BaLaRu₂O₆ (Fm3̄m) / SevenNet-l3i5 (machine-learned potential) / heat of formation: -1.84 eV atom⁻¹
Cd3O2S (P-3m1) / PBEsol / heat of formation: -0.82 eV atom⁻¹
HfSn3O8 (C2/m) / PBE / heat of formation: -2.05 eV atom⁻¹
ordered InP₀.₅Sb₀.₅ (P3m1) / r2SCAN / heat of formation: -0.25 eV atom⁻¹
NbW₃S₈ (Cmcm) / r2SCAN+SOC (remark: doubtful: it includes the strain energy of another functional's geometry) / heat of formation: -0.97 eV atom⁻¹
SrHg2CO (P3m1) / SevenNet-l3i5 (machine-learned potential) / heat of formation: -0.14 eV atom⁻¹
Pr₂AuO₄ (I4/mmm) / SevenNet-l3i5 (machine-learned potential) / heat of formation: -2.34 eV atom⁻¹
MnNi₆Pt (P4/mmm) / PBEsol (remark: doubtful) / heat of formation: -0.06 eV atom⁻¹
LaFeCrO₄ (R3m) / PBE / heat of formation: -2.07 eV atom⁻¹
W₉Zr (P6̄m2) / PW91 (remark: doubtful: it includes the strain energy of another functional's geometry) / heat of formation: 0.51 eV atom⁻¹
Bi₂Te₃, 2D sheet / PBE+D3+SOC (remark: doubtful: it includes the strain energy of another functional's geometry) / heat of formation: -0.11 eV atom⁻¹
LuVHg (Fmm2) / MACE-MPA-0 (machine-learned potential) / heat of formation: 0.13 eV atom⁻¹
K3SbSe4 (R3c) / PBEsol+D3(BJ) (remark: doubtful: it includes the strain energy of another functional's geometry) / heat of formation: -0.80 eV atom⁻¹
Mg₃Zn₄O₇ (Cm), 52% unlike-species pairs, Cm ordering / r2SCAN / heat of formation: -2.19 eV atom⁻¹
beta-quartz GeO2 (P6222) / PBE / heat of formation: -1.33 eV atom⁻¹; vs expt.: GeO2 (phase not stated): formation enthalpy -580 kJ/mol (298 K)
Hf₅CP₄ (R3̄m) / PBE (remark: doubtful: it includes the strain energy of another functional's geometry) / heat of formation: -1.15 eV atom⁻¹
zinc blende Si₀.₅Sn₀.₅ / SCAN (remark: doubtful: it includes the strain energy of another functional's geometry) / heat of formation: 0.18 eV atom⁻¹
InBN2 (Pmm2) / LDA (remark: doubtful: it includes the strain energy of another functional's geometry) / heat of formation: -0.18 eV atom⁻¹
KAgGeS₃ (P2₁) / PBEsol (remark: doubtful: it includes the strain energy of another functional's geometry) / heat of formation: -0.57 eV atom⁻¹
Cd₂HgSe₃ (P3m1) / PBE (remark: doubtful: it includes the strain energy of another functional's geometry) / heat of formation: -0.46 eV atom⁻¹
RhNiAl₂ (C2/m) / r2SCAN / heat of formation: -0.58 eV atom⁻¹
Ag₃YBr₆ (Fm3̄m) / MS2 (remark: doubtful: it includes the strain energy of another functional's geometry) / heat of formation: -0.65 eV atom⁻¹
SrBaHf₂O₆ (Fm3̄m) / SCAN / heat of formation: -3.75 eV atom⁻¹
InGa₂N₂As (I4̄m2) / MACE-MPA-0 (machine-learned potential) / heat of formation: -0.09 eV atom⁻¹
PbZn₄Se₅ (R3m) / AM05 (remark: doubtful: it includes the strain energy of another functional's geometry) / heat of formation: -0.56 eV atom⁻¹
Cd3ZnS4 (P3m1) / PBEsol / heat of formation: -0.67 eV atom⁻¹
Zr₂NbV₂Re (C2/m) / optB86b-vdW (remark: doubtful: it includes the strain energy of another functional's geometry) / heat of formation: -0.17 eV atom⁻¹
Tl₂NiZrTe₄ (I4̄2m) / LDA (remark: doubtful: it includes the strain energy of another functional's geometry) / heat of formation: -0.24 eV atom⁻¹
NaKMnF₄ (I4mm) / PBEsol / heat of formation: -2.45 eV atom⁻¹
Sn2GeSiSe8 (Cmm2) / PBEsol / heat of formation: -0.08 eV atom⁻¹
WHfO₄ (Cmmm) / r2SCAN (remark: doubtful: it includes the strain energy of another functional's geometry) / heat of formation: -2.75 eV atom⁻¹
BaSrTi₂O₆ (Fm3̄m) / r2SCAN (remark: doubtful: it includes the strain energy of another functional's geometry) / heat of formation: -3.43 eV atom⁻¹